Calculated properties

compound, symmetry, method, result
LiTl2SnBr6, P21/c, r2SCAN+rVV10, "Br 4p PDOS per atom integrated over occupied states 5.4; bromine 4p band centre (filled states only, valence band top at zero) -2.81 eV"
Ru₅FeHf₆, Immm, r²SCAN, Hf 5d PDOS per atom integrated over occupied states 2.9; Hf 5d-band center vs. E_F (occupied states) -2.95 eV; Fe 3d PDOS per atom integrated over occupied states 6.9; Fe 3d-band center vs. E_F (occupied states) -1.69 eV; Ru 4d PDOS per atom integrated over occupied states 7.4; Ru 4d-band center vs. E_F (occupied states) -2.88 eV
AuZn3, P63/mmc, r²SCAN, Au 5d PDOS per atom integrated over occupied states 9.8; Au 5d-band center vs. E_F (occupied states) -5.44 eV; Zn 3d PDOS per atom integrated over occupied states 10; Zn 3d-band center vs. E_F (occupied states) -7.98 eV
PdSrTeO₆, P312, r²SCAN, "O 2p PDOS per atom integrated over occupied states 5.0; oxygen 2p band centre (filled states only, valence band top at zero) -2.66 eV"
CrGaS₃, Pnma, r²SCAN, "Ga 4s PDOS per atom integrated over occupied states 1.0; gallium 4s band centre (filled states only, valence band top at zero) -7.62 eV; Ga 4p PDOS per atom integrated over occupied states 1.7; Cr 3d PDOS per atom integrated over occupied states 4.7; chromium 3d band centre (filled states only, valence band top at zero) -1.82 eV; S 3p PDOS per atom integrated over occupied states 4.6"
C₈H₈O₅, P-1, r2SCAN+rVV10, "C 2p PDOS per atom integrated over occupied states 2.6; carbon 2p band centre (filled states only, valence band top at zero) -4.88 eV; H 1s PDOS per atom integrated over occupied states 0.7; hydrogen 1s band centre (filled states only, valence band top at zero) -5.32 eV; O 2p PDOS per atom integrated over occupied states 4.5; oxygen 2p band centre (filled states only, valence band top at zero) -3.90 eV"
NiMn₃Cm₄O₁₂, P-1, r2SCAN+U, "Ni 3d PDOS per atom integrated over occupied states 8.2; nickel 3d band centre (filled states only, valence band top at zero) -4.07 eV; Mn 3d PDOS per atom integrated over occupied states 4.9; manganese 3d band centre (filled states only, valence band top at zero) -4.51 eV; Cm 6d electron count per atom (filled states) 1.2; occupied Cm 6d band center relative to the VBM -4.39 eV"
Mg₅Y₄, I4/mmm, r²SCAN, Y 4d PDOS per atom integrated over occupied states 2.4; Y 4d-band center vs. E_F (occupied states) -1.00 eV
C₁₁H₁₁Br₂N₂Sb, P2₁/m, r2SCAN+rVV10, "N 2p PDOS per atom integrated over occupied states 3.4; nitrogen 2p band centre (filled states only, valence band top at zero) -5.20 eV; H 1s PDOS per atom integrated over occupied states 0.7; hydrogen 1s band centre (filled states only, valence band top at zero) -5.83 eV; C 2p PDOS per atom integrated over occupied states 2.8; carbon 2p band centre (filled states only, valence band top at zero) -5.22 eV"
Ni₁₀ZrSr, Pmmm, r²SCAN, Zr 4d PDOS per atom integrated over occupied states 3.0; Zr 4d-band center vs. E_F (occupied states) -2.91 eV; Ni 3d PDOS per atom integrated over occupied states 8.9; Ni 3d-band center vs. E_F (occupied states) -1.98 eV
Sc4RuIr2, R-3m, r²SCAN, Sc 3d PDOS per atom integrated over occupied states 1.8; Sc 3d-band center vs. E_F (occupied states) -2.12 eV; Ru 4d PDOS per atom integrated over occupied states 7.6; Ru 4d-band center vs. E_F (occupied states) -1.75 eV; Ir 5d PDOS per atom integrated over occupied states 8.2; Ir 5d-band center vs. E_F (occupied states) -2.71 eV
PaOBr3, C2/m, r2SCAN+rVV10, "Pa 6d PDOS per atom integrated over occupied states 1.8; protactinium 6d band centre (filled states only, valence band top at zero) -3.00 eV; Pa 5f PDOS per atom integrated over occupied states 1.5; protactinium 5f band centre (filled states only, valence band top at zero) -1.72 eV; O 2p PDOS per atom integrated over occupied states 4.5; oxygen 2p band centre (filled states only, valence band top at zero) -3.75 eV"
AlAg₂Ca₂, C2/m, r²SCAN, Ag 4d PDOS per atom integrated over occupied states 9.8; Ag 4d-band center vs. E_F (occupied states) -5.24 eV; Al 3p PDOS per atom integrated over occupied states 2.9; Al 3p-band center vs. E_F (occupied states) -2.19 eV
Rh3InGa2, P4/mmm, r²SCAN, Rh 4d PDOS per atom integrated over occupied states 8.4; Rh 4d-band center vs. E_F (occupied states) -2.75 eV; In 5s PDOS per atom integrated over occupied states 0.9; In 5s-band center vs. E_F (occupied states) -7.09 eV; In 5p PDOS per atom integrated over occupied states 2.0; In 5p-band center vs. E_F (occupied states) -4.28 eV
UGa₂NaI₈, P2/m, r2SCAN+U, I 5p PDOS per atom integrated over occupied states 5.2; I 5p-band center vs. E_F (occupied states) -2.27 eV
Ba₄Te₃F₂, C2/m, r2SCAN+rVV10, "Ba 5p PDOS per atom integrated over occupied states 6.0; barium 5p band centre (filled states only, valence band top at zero) -12.70 eV; Te 5s PDOS per atom integrated over occupied states 1.9; tellurium 5s band centre (filled states only, valence band top at zero) -9.41 eV; Te 5p PDOS per atom integrated over occupied states 5.3; tellurium 5p band centre (filled states only, valence band top at zero) -1.10 eV"
ZrMnCs₂Se₄, Fddd, r2SCAN+rVV10, "Cs 5p PDOS per atom integrated over occupied states 6.0; cesium 5p band centre (filled states only, valence band top at zero) -8.12 eV; Mn 3d PDOS per atom integrated over occupied states 5.4; manganese 3d band centre (filled states only, valence band top at zero) -2.63 eV; Zr 4d PDOS per atom integrated over occupied states 2.9; Se 4p PDOS per atom integrated over occupied states 4.8"
In₃Mg₃Y₂, Pmmm, r²SCAN, Y 4d PDOS per atom integrated over occupied states 2.6; Y 4d-band center vs. E_F (occupied states) -1.47 eV; In 5s PDOS per atom integrated over occupied states 1.3; In 5s-band center vs. E_F (occupied states) -5.46 eV; In 5p PDOS per atom integrated over occupied states 2.6; In 5p-band center vs. E_F (occupied states) -2.12 eV
GaAu₂AgSr, I-4m2, r²SCAN, Ga 4p PDOS per atom integrated over occupied states 2.4; Ga 4p-band center vs. E_F (occupied states) -3.04 eV
Ba₂BO₃Cl, P-3m1, r²SCAN, "Cl 3p PDOS per atom integrated over occupied states 5.8; chlorine 3p band centre (filled states only, valence band top at zero) -2.81 eV"
Pd₂LaSi₃, I4/mmm, r²SCAN, Si 3p PDOS per atom integrated over occupied states 2.8; Si 3p-band center vs. E_F (occupied states) -3.37 eV
Al₄Ta₂Ca, I4/mmm, r²SCAN, Ta 5d PDOS per atom integrated over occupied states 4.2; Ta 5d-band center vs. E_F (occupied states) -1.88 eV; Al 3p PDOS per atom integrated over occupied states 2.4; Al 3p-band center vs. E_F (occupied states) -2.80 eV
SnInBa, P-6m2, r²SCAN, Sn 5s PDOS per atom integrated over occupied states 1.4; Sn 5s-band center vs. E_F (occupied states) -7.82 eV; Sn 5p PDOS per atom integrated over occupied states 3.3; Sn 5p-band center vs. E_F (occupied states) -2.51 eV
PdBiSbO₆, P312, r²SCAN, "Bi 6s PDOS per atom integrated over occupied states 1.8; bismuth 6s band centre (filled states only, valence band top at zero) -8.30 eV; Bi 6p PDOS per atom integrated over occupied states 1.2; bismuth 6p band centre (filled states only, valence band top at zero) -4.20 eV; Pd 4d PDOS per atom integrated over occupied states 7.9; palladium 4d band centre (filled states only, valence band top at zero) -3.84 eV"
TaCuO₃F, P-1, r2SCAN+U, "Cu 3d PDOS per atom integrated over occupied states 9.1; copper 3d band centre (filled states only, valence band top at zero) -2.99 eV; Ta 5d PDOS per atom integrated over occupied states 2.3; tantalum 5d band centre (filled states only, valence band top at zero) -3.65 eV; O 2p PDOS per atom integrated over occupied states 4.9; oxygen 2p band centre (filled states only, valence band top at zero) -2.46 eV"
Rh₂Ni₆V, C2/m, r²SCAN, V 3d PDOS per atom integrated over occupied states 3.9; V 3d-band center vs. E_F (occupied states) -2.61 eV; Ni 3d PDOS per atom integrated over occupied states 8.8; Ni 3d-band center vs. E_F (occupied states) -2.25 eV; Rh 4d PDOS per atom integrated over occupied states 8.3; Rh 4d-band center vs. E_F (occupied states) -3.32 eV
Rb₂NaO₈, C2/m, r²SCAN, Rb 4p PDOS per atom integrated over occupied states 6.0; Rb 4p-band center vs. E_F (occupied states) -10.83 eV; O 2p PDOS per atom integrated over occupied states 4.1; O 2p-band center vs. E_F (occupied states) -5.24 eV
CuPd₇Sb₂, I4/mmm, r²SCAN, Sb 5p PDOS per atom integrated over occupied states 3.2; Sb 5p-band center vs. E_F (occupied states) -4.28 eV
IrRhMn₂Ti₂Si₂, P-4m2, r²SCAN, "Ti 3d PDOS per atom integrated over occupied states 2.9; titanium 3d band centre (filled states only, valence band top at zero) -2.87 eV; Mn 3d PDOS per atom integrated over occupied states 6.2; manganese 3d band centre (filled states only, valence band top at zero) -1.43 eV; Rh 4d PDOS per atom integrated over occupied states 8.3; rhodium 4d band centre (filled states only, valence band top at zero) -4.04 eV"
V₅B₂Sb, I4/mcm, r²SCAN, Sb 5p PDOS per atom integrated over occupied states 3.6; Sb 5p-band center vs. E_F (occupied states) -4.47 eV
ZrS₂, R-3m, r2SCAN+rVV10, "Zr 4d PDOS per atom integrated over occupied states 2.6; S 3p PDOS per atom integrated over occupied states 4.6; sulfur 3p band centre (filled states only, valence band top at zero) -2.33 eV"
Sn₂GeTe₃, Pm, r2SCAN+rVV10, "Te 5s PDOS per atom integrated over occupied states 1.8; tellurium 5s band centre (filled states only, valence band top at zero) -11.79 eV; Te 5p PDOS per atom integrated over occupied states 4.2; tellurium 5p band centre (filled states only, valence band top at zero) -3.33 eV"